Computed values

Task: estimate the DFT (PBE) result for ZrSnHf2O8 [Cmmm] (1 + 1 superlattice).
Answer: energy of formation -3.0 eV per atom

Task: estimate the PBE+D3(BJ) result for a free-standing 2D crystal of WS2 (tungsten(IV) sulfide).
Answer: energy of formation -0.8 eV per atom

Task: estimate the PW91 result for Co4Mn2TiSb [P4/mmm] (1 + 1 superlattice) (remark: doubtful: it includes the strain energy of another functional's geometry).
Answer: energy of formation -0.2 eV per atom

Q: What does MACE-MPA-0 (machine-learned potential) give for NiVPt [P4/mmm] (m/n superlattice, m = 2, n = 2)?
A: The energy of formation is 0.2 eV per atom.

Q: What does LAK give for Bi2ScAlO6 [R3] (m/n superlattice, m = 1, n = 1) (remark: doubtful: it includes the strain energy of another functional's geometry)?
A: The energy of formation is -2.4 eV per atom.

Task: estimate the MACE-MPA-0 (machine-learned potential) result for CdHg2Se3 [C2] (remark: doubtful: it relaxed to a cell whose proportions differ from the given one's by over 8%).
Answer: energy of formation -0.3 eV per atom

Task: estimate the MACE-MPA-0 (machine-learned potential) result for NiAuZn2 [P4/mmm].
Answer: energy of formation -0.2 eV per atom

Q: What does DFT (PBE) give for NaAgCl2 [P4/mmm] (m/n superlattice, m = 3, n = 3) (remark: doubtful: it includes the strain energy of another functional's geometry)?
A: The energy of formation is -1.3 eV per atom.